- GeLaZn (P4/nmm, #129): PET-OMAD-S (machine-learned potential) shear modulus (Hill average) 30.12 GPa, Young's modulus (Hill average) 77.86 GPa, elastic constant C11 106.4 GPa, elastic constant C12 32.14 GPa, elastic constant C13 39.97 GPa, elastic constant C33 130.6 GPa
- B11 AuTi: RPA@r2SCAN (remark: doubtful: it includes the strain energy of another functional's geometry) energy of formation -0.44 eV per atom
- AgCuSnTi (F-43m, #216), in the unit cell of TiRhCuSn: DFT-r2SCAN spin polarisation near the Fermi level 26.25 %
- HfS₄Zr (P-3m1, #164), under biaxial strain of +0.75% in the (0001) plane: DFT (LDA) computed band gap 0.54 eV
- Br₅ClCs₂Sn (I4mm, #107): PET-OMAD-S+D3(BJ) (machine-learned potential) volume 31.5 Å³ per atom
- AuBiCsLi (Ama2, #40): DFT-HSE06 computed band gap 0.56 eV
- Fe₃Ge₃Hf₂Ru₃Ti (Imm2, #44): DFT-PBEsol volume 13.5 Å³ per atom
- NSY₂ (P6₃/mmc, #194): DFT-HSE06 (remark: doubtful: it includes the strain energy of another functional's geometry) energy of formation -1.99 eV per atom